Computed values

crystal, space group, case, functional, remark, result
hexagonal VSi₂, "P6₂22, hexagonal", "point defect Cᵢ, lowest-energy site, C coordinated by 4 Si and 4 V, C from CH₄ with H₂ as by-product", r²SCAN+rVV10 on rescaled r²SCAN geometries, not checked against measurements, energy of solution ΔE_sol (ZPE not included) 3.97 eV; zero-point-corrected dissolution energy (zero-point term from r²SCAN) 3.40 eV
aqueous Ge-Si scission with the HF/H₃O⁺ pair as the etchant (GeH₂(SiH₃)-SiH₃ cluster for SiGe), -, "3 further explicit H2O molecules, [etchant] 1 M, preassociated, dissociative path", ωB97M-V/SMD//B3LYP-D4, this method missed its lab check; ωB97M-V's barriers for Ge and SiGe are far above those from measured etch rates, ΔG‡ at 25 °C (maximum rise in G from the reactants or any prior minimum) 187.1 kJ mol⁻¹; log10 of the Eyring rate constant per bond (s⁻¹) at 25 °C and 1 M preassociated etchant -20.0
gaseous TeH(OSiMe3), -, name: hydrido(trimethylsiloxo)tellurium, binary-encounter-Bethe (BEB) theory on G0W0 levels//ωB97X-D3(BJ), not checked against measurements, total electron ionization cross section at 10 eV 0.512 Å²; total electron ionization cross section at 12 eV 1.42 Å²; total electron ionization cross section at 15 eV 3.70 Å²; total electron ionization cross section at 20 eV 8.50 Å²; total electron ionization cross section at 30 eV 14.9 Å²; total electron ionization cross section at 50 eV 19.6 Å²
CN-covered Rh(100), -, supercell area of 1.16 nm², rev-vdW-DF2, -, "eΦ at an adsorbate coverage of 6.9 per nm² 6.51 eV; adsorbate Bader charge, averaged over the adlayer, at 6.9 adsorbates/nm² -0.57 e; eΦ at an adsorbate coverage of 8.6 per nm² 7.61 eV; adsorbate Bader charge, averaged over the adlayer, at 8.6 adsorbates/nm² -0.45 e; eΦ at an adsorbate coverage of 10.3 per nm² 8.02 eV; adsorbate Bader charge, averaged over the adlayer, at 10.3 adsorbates/nm² -0.43 e"